DFT results

Calculations on TiPtAl$_{2}$ [P4/mmm, No. 123] with PBEsol yield an E$_{form}$ of -0.79 eV atom⁻¹.
Calculations on NbSiAs [P4/nmm, No. 129] (-3% equibiaxial strain in (110)) with PBEsol (remark: doubtful) yield a direction-averaged ρλ of 40.17 10⁻¹⁶ Ω m².
With LDA, we obtain for SrAlSiO$_{4}$F [C2/c, No. 15] a m$_{e}$* of 0.43 m0.
Calculations on V$_{2}$CIn [P6$_{3}$/mmc, No. 194] with PET-OMat-S (machine-learned potential) yield a minimum optical phonon frequency ω$_{min}$ at the Γ point (imaginary modes negative) of 68.59 1/cm.
With r2SCAN, we obtain for KHg$_{2}$InSe$_{4}$ [I222, No. 23] (strained +3% in shear between [100] and [010]) (remark: without LO-TO splitting) a top zone-centre optical mode of 243 1/cm.
With r2SCAN, we obtain for zircon-type lutetium orthovanadate [I4$_{1}$/amd, No. 141] (under uniaxial strain of +2.4% in the [001] direction, other dimensions fixed) a strain energy of 6.977 meV/atom and a uniaxial stress (+ tensile, − compressive) of 7.053 GPa.
Calculations on VFe4AlSi2 [R-3m] with PBEsol yield a calculated band gap E$_{g}$ of 0.27 eV.
With vdW-DF2, we obtain for TaPt$_{8}$ [I4/mmm, No. 139] (-1.6% [100] uniaxial strain) a mean atomic volume of 17.3 A^3/atom.
Calculations on TaNb$_{3}$AsBi$_{3}$ [Pmm2, No. 25] (-2.4% [010] uniaxial strain) with r2SCAN (remark: without LO-TO splitting) yield a top zone-centre optical mode of 235 1/cm.
Calculations on Ga4Te3Se [P3m1] (+2.25% shear strain between [0001] and [11-20]) with HSE06+D3 (remark: without LO-TO splitting) yield a top zone-centre optical mode of 294 1/cm.
Calculations on WCu$_{6}$Sn [P4/mmm, No. 123] with PBEsol yield an E$_{form}$ of 0.23 eV atom⁻¹.
Calculations on VZnSe$_{2}$ [P-4m2, No. 115] with MS-B86bl (remark: doubtful: it includes the strain energy of another functional's geometry) yield an E$_{form}$ of -0.39 eV atom⁻¹.